Simulation summary

zinc-blende SiGe [F-43m], W on Si's site, an ordered alloy, charge 0, spin 1, about Td symmetry, nucleus: Ge with 3 Si at 2.40 Å and 1 W at 2.49 Å, 2.49 Å from the atom with the most spin, mean of 4 alike by DFT-HSE06 (remark: the isotropic part lacks core polarization) -> a_iso(⁷³Ge) 16.0 MHz, b(⁷³Ge) (hyperfine tensor with A∥ = a + 2b) 0.87 MHz